| compound | space group | system | method | remark | ΔE_sub [eV] |
|---|---|---|---|---|---|
| orthorhombic TaIr | No. 51 | Sb(Ta) center (site 1 of 2), 1-in-12 replacement | r²SCAN-L | doubtful: it includes the strain energy of another functional's geometry | 1.78 |
| tetragonal GaB₄P₄Sb | No. 82 | C(P) center, 1-in-16 replacement | r²SCAN+SOC | doubtful: it includes the strain energy of another functional's geometry | 2.38 |
| Ga4Al3AsSb6 | Cm | Si substituting for Ga (site 3 of 4), 1 in 12 | GGA-PBEsol | doubtful | 1.05 |
| hexagonal Ti₄InSnC₂ | No. 187 | Mg(In) center, 1-in-4 replacement | GGA-PBEsol | - | 0.74 |